Computed values

Calculations on interstitial H adjacent to a N-for-O substitution (H_i–N_O) in beta-Ga2O3 (on the O site with 3 Ga neighbours at a mean 1.87 Å, net spin 1 μB at charge +1 and 0 μB at charge 0, in a metastable form at charge 0) with HISS (remark: one charge is never the lowest (negative U); such values missed their lab check) yield a vertical emission energy if radiative (electron capture at charge +1) of 0.84 eV and a vertical photoionization energy (electron release from charge 0) of 3.23 eV.

With r2SCAN on HSE06 geometries, we obtain for a vacancy on the O sublattice adjacent to a F-for-O substitution (VO–FO) in HfSiO4 (I41/amd, tetragonal) (charge -2, spin 1/2, about Cs symmetry, nucleus: O with 1 Si at 1.64 Å and 2 Hf at 2.05 to 2.32 Å, 2.32 Å from the atom with the most spin, mean of 2 alike) (remark: in a test radical the isotropic part was over 25% off the all-electron value) an isotropic ¹⁷O hyperfine coupling a of -4.34 MHz and an axial ¹⁷O hyperfine coupling b (A∥ = a + 2b) of -2.98 MHz.

With PBEsol, we obtain for S substituting for Al at the coincidence interface of Al-terminated θ-CuAl2(001) with N-terminated WC-type TaN(0001) (one solute atom per 1.08 nm², matched at 3:15 surface cells, rotated by 15°, TaN strained by 0.1% and -3.7%) (remark: not checked against measurements; an idealized interface, with no sites tried inside the TaN; the solute relaxes over 1 Å off that site) a segregation energy from a substitutional site in bulk CuAl2 (negative if bound) (most stable site) of -1.11 eV.

Calculations on the HCOOH adsorbate on Mo(110) precovered with acetylacetonate (acac) at an areal density of 2.3 nm⁻² (1.75 nm² cell, acac: acetylacetonate) with RPBE//rev-vdW-DF2 (remark: the same calculation in rev-vdW-DF2 missed its lab check on clean surfaces; the layer has a lower arrangement that the search missed; the clean surface's cell may differ in width) yield a change in adsorption energy from the clean surface (positive if weaker) of 0.81 eV.

Calculations on an ordered monolayer of C6H6O (R-OH → RO* + ½ H2, R = phenyl) on bare Ni(111) (3.85 molecules per nm², 2 per cell) with rev-vdW-DF2 (remark: not checked against measurements; uncertain by about 0.2 μB; a ring has leant over, and binds through its carbons) yield a change in the ferromagnetic slab's spin moment on coating of -0.6 μB per molecule.

Calculations on initially bare 4H-SiC(11-20), after adsorbing 14.9 Cl per nm² (1.07 nm² cell) with r2SCAN+rVV10 (remark: a rebuilt layer, which a real surface needn't reach) yield a mean Bader charge (added Cl bonded to 1 Si) of -0.76 e and a mean Cl-Si bond length (added Cl bonded to 1 Si) of 2.033 Å.

With ωB97M-V/SMD//B3LYP-D4, we obtain for Zr–O bond cleavage in Zr(OH)3-OZr(OH)3 (a cluster model of ZrO2) by H3PO4 in aqueous solution (2 further explicit waters, etchant at 1 mol/L, a path on which the metal first binds the new group) (remark: this method missed its lab check; includes the metal's uptake of water; the metal may hold too few waters; forms with a further bridge, which can be much lower, were left out) an electronic energy of the third intermediate relative to the separated reactants (with the bond whole and a new group other than water on the metal) of -214.2 kJ/mol, an electronic energy of the fourth transition state relative to the separated reactants (Zr-O breaks) of -163.7 kJ/mol and an electronic energy of the product complex relative to the separated reactants of -164.6 kJ/mol.

With rev-vdW-DF2, we obtain for the overall reaction TaBr5(g) + 5 N2H4(g) = TaN(s) + 2 N2(g) + 5 HBr(g) + 5 NH3(g) (remark: this method missed its lab check, putting depositions too far uphill) an electronic reaction energy of -3.98 eV, a reaction free energy with each gas at 1 bar (200 °C) of -8.77 eV, a reaction free energy with each gas at 1 bar (300 °C) of -9.57 eV and a reaction free energy with each gas at 1 bar (400 °C) of -10.38 eV.

Calculations on the reaction Si-H* + Si(NMe2)4 → Si-Si(NMe2)3* + HNMe2 (ligand exchange on a hydrogen-ended surface) on Si(100)-(2×1), with one H on each dimer atom (1.18 nm² cell) with r2SCAN+rVV10 yield a length of the new Si-Si bond in the product of 2.38 Å.

With r2SCAN+rVV10, we obtain for antipolar orthorhombic (Pbca) Hf0.5Zr0.5O2 with Gd on 12.5% of the cation sites and compensating vacancies on 3.12% of the O sites (clamped to the polar phase's (001) plane at -2% biaxial strain, in its own lowest orientation, one quasi-random Hf14Zr14Gd4O62 cell) an effective coordination number of O of 3.3 and a mean bond length of O of 2.142 Å.

Calculations on a Ti-for-Hf substitution adjacent to a S-for-O substitution (TiHf–SO) in monoclinic HfO2 (P21/c, monoclinic) (charge -2, spin 1, on the O site with 3 Hf at a mean 2.08 Å, about C1 symmetry, nucleus: O with 3 Hf at 2.10 to 2.15 Å and 1 Ti at 2.22 Å, 2.22 Å from the atom with the most spin) with PBEsol on HSE06 geometries yield an isotropic ¹⁷O hyperfine coupling a of 1.52 MHz, an axial ¹⁷O hyperfine coupling b (A∥ = a + 2b) of 1.47 MHz and a net spin on the atom (in its Voronoi cell) of 0.049 electrons.

With HSE06 on r2SCAN geometries, we obtain for the P63mc phase of GaN incorporating 2.7×10²¹ Hf atoms per cm³ in place of 6.25% of its Ga atoms (periodic array of neutral dopants, at the undoped r2SCAN lattice, no spin-orbit coupling) (remark: not checked against measurements; the Fermi level is uncertain) a Fermi level above the conduction band edge of 1.889 eV.

Calculations on AlCl(ads) → Al(ads) + Cl(ads) on Ni2Al3(10-11) (Al termination) with harmonic transition-state theory on rev-vdW-DF2 (remark: this method missed its lab check on barriers; the saddle has no imaginary mode on a rigid slab) yield a log10 of the forward rate constant in s⁻¹ (200 °C) of 8.2, a log10 of the forward rate constant in s⁻¹ (300 °C) of 8.9, a log10 of the forward rate constant in s⁻¹ (400 °C) of 9.4, a log10 of the backward rate constant in s⁻¹ (300 °C, per site at unit coverages) of 6.4 and a log10 of the reaction probability per collision from the gas (300 °C) of 0.0.

With r2SCAN, we obtain for an O atom (bonded to 1 In, 1 Ga and 1 Zn; to 1 In, 1 Ga and 2 Zn without the defect; 2.23 Å from the defect) at an O vacancy with one H 3.2 Å away (charge -1; as H on metal; the missing O was bonded to 3 In and 1 Ga; the metals nearest to the vacant site are Zn at 1.4 Å, In at 1.8 Å, In at 2.3 Å, Ga at 3.0 Å and Ga at 3.5 Å) in amorphous InGaZnO4 of low density (5.53 g/cm³) (remark: such values missed their lab check; a learned potential made the glass; metals trap two of the electrons, and in HSE06 such forms are almost never as stable as charge +1; includes a lasting rearrangement of the glass) a quadrupole coupling C_Q of ¹⁷O of 5.67 MHz and a field-gradient asymmetry η of 0.67.

With r2SCAN, we obtain for an O atom (bonded to 1 In, 1 Ga and 2 Zn; 3.27 Å from the defect) at an O vacancy (charge 0; the missing O was bonded to 1 Ga and 2 Zn; nearest metals Zn at 1.6 Å, Ga at 1.6 Å, Zn at 2.1 Å, Zn at 3.3 Å and Ga at 3.3 Å) in non-crystalline In–Ga–Zn oxide with [In]:[Ga]:[Zn] = 1:1:2 (remark: such values missed their lab check; a learned potential made the glass; includes a lasting rearrangement of the glass) a quadrupole coupling C_Q of ¹⁷O of -2.30 MHz and a field-gradient asymmetry η of 0.65.

With HSE06 on r2SCAN geometries, we obtain for an extra Ni atom in amorphous SnO2 (mean over cells' lowest sites) (remark: not checked against measurements; a learned potential made the glass; charge or spin leaves the guest in some cells; an electronic state is unsure) a transition level above valence band (+3/+2) of 1.30 eV.